C14H12N2O4 [P-1] was studied in r2SCAN+rVV10, where its minimum H–O interatomic distance equals 1.07 angstrom, its minimum C–H interatomic distance equals 1.08 angstrom, its minimum C–O interatomic distance equals 1.23 angstrom, its closest C–C contact distance equals 1.33 angstrom and its minimum C–N interatomic distance equals 1.34 angstrom.
Pd2LaBa [P21/m] was studied in r2SCAN meta-GGA, where its C44 equals 17.7 GPa, its C55 equals 15.7 GPa, its C66 equals 24.7 GPa, its C15 equals -0.2 GPa, its C25 equals -0.7 GPa and its C35 equals -2.4 GPa.
Within r2SCAN meta-GGA, Zn2CoMg [I4/mmm] is found to have a Weiss temperature of 348 K.
C13H10CdFNO5 [P-1] was studied in r2SCAN+rVV10, where its effective mass of electrons equals 12.00 m0.
Within r2SCAN meta-GGA, ScCuOS [R-3m] is found to have a me* in the ab plane of 1.0 m0 and an electron effective mass along c of 6.6 m0.
Within r2SCAN meta-GGA, CoNdGe [P4/nmm] is found to have a maximum ρλ over the transport axes of 86.9 ×10⁻¹⁶ Ω m².
Within r2SCAN+rVV10, ordered Rb0.5Na0.5TlCl2 [P2/m] is found to have an n-type DOS effective mass of 0.86 m0, an effective density of states at the conduction band edge at 300 K of 2e+19 cm^-3, an energy separation between the two lowest conduction bands of 0.61 eV, an effective hole mass of 2.1 m0, a density of states effective mass of holes of 3.3 m0 and an effective valence band density of states (300 K) of 1.5e+20 cm^-3.
Within r2SCAN meta-GGA, MnIrGe [P-62m] is found to have a C11 of 289 GPa, a C12 of 176 GPa, a C13 of 120 GPa, a C33 of 173 GPa and a C44 of 75.4 GPa.